When monoclinic Ba₂Cu₂S₃ in C2/m is calculated with r²SCAN+rVV10 (remark: has imaginary modes), the most imaginary phonon frequency is -16 cm⁻¹, the highest phonon frequency ω_max is 330 cm⁻¹ and the highest Γ-point LO phonon wavenumber is 329 cm⁻¹.